DFT results

Compound, Space group, Theory, Conduction-band density-of-states effective mass [mₑ], Effective density of states in the conduction band at 300 K [cm^-3], Splitting between the lowest CB and the next like-spin CB [eV], Hole mass [mₑ], Hole density-of-states effective mass [mₑ], Nv at 300 K [cm^-3]
Rb3FeS3, P21/c, r2SCAN+rVV10, 12, 9.8e+20, 0.00, 17, 10, 8.1e+20
Ce5Gd2O13, R3m, DFT (r2SCAN), 13, 1.2e+21, 0.00, 20, 14, 1.3e+21